## Li2TaNbO6 [Pmm2]
PBEsol results
remark: doubtful
CBM effective mass: 0.47 m_0

## GeF4, freestanding sheet
LDA results
CBM effective mass: 0.75 m_0

## GaAlO3 [Cm], biaxially strained by -1% in the (010) plane
PBE results
CBM effective mass: 0.31 m_0

## Cs2LaLuS4 [C2/m]
r2SCAN results
remark: doubtful
CBM effective mass: 0.53 m_0

## HgMg2S2Se [Imm2]
PBEsol results
CBM effective mass: 0.18 m_0

## Ba2ZrPbO6 [P4/mmm]
PBE results
CBM effective mass: 0.18 m_0

## Cd2PbSSe2 [I-4m2]
revPBE+D3(BJ) results
CBM effective mass: 0.24 m_0

## SnGeSi2O8 [Pm]
vdW-DF-cx results
CBM effective mass: 0.34 m_0

## ZrGeO4 [I-4m2]
PBE results
CBM effective mass: 0.62 m_0

## PbGe3Se4 [Pm], +3% (001) biaxial strain, out-of-plane dimension fixed
LDA results
CBM effective mass: 0.27 m_0

## LiBiO3 [R-3]
PBE+D3 results
CBM effective mass: 0.33 m_0

## ZrPtS2Se2, freestanding sheet
PBE results
CBM effective mass: 0.48 m_0

## Nb2O5 [Pmmn], +0.75% biaxial strain in the (010) plane
LDA results
CBM effective mass: 0.56 m_0
measured: unstrained Nb2O5 (phase not stated): electron mass 3 m_e (density-of-states)

## WMoO6 [P4mm]
r2SCAN results
remark: doubtful
CBM effective mass: 0.25 m_0

## Cs2Ca2Cl5Br [Cmmm]
LDA results
CBM effective mass: 0.36 m_0

## thortveitite-type In2Ge2O7 [C2/m], at 12 GPa
PBE+D3 results
CBM effective mass: 0.25 m_0

## ScIn3N4 [Cm], biaxially strained by +0.8% in the (001) plane
PBE results
CBM effective mass: 0.12 m_0

## Sn2SiGeO8 [Pmmm], under uniaxial strain of +1% in the [100] direction, other dimensions fixed
r2SCAN results
CBM effective mass: 0.25 m_0

## Zn3S2Se [P3m1]
PBEsol results
CBM effective mass: 0.13 m_0

## LaPtSb [F-43m]
PBEsol results
remark: doubtful: the gap is so narrow that the bands may be inverted
CBM effective mass: 0.03 m_0

## NaLiS2 [P63/mmc], +3% (0001) biaxial strain, out-of-plane dimension fixed
PBEsol results
CBM effective mass: 0.39 m_0

## Te2V2O9 [Fdd2]
PBE results
CBM effective mass: 8.68 m_0

## CaZn3O4 [Amm2], biaxially strained by +2% in the (010) plane
r2SCAN results
CBM effective mass: 0.25 m_0

## MgZn2Te3 [Imm2], biaxially strained by +2% in the (001) plane
PBE results
CBM effective mass: 0.11 m_0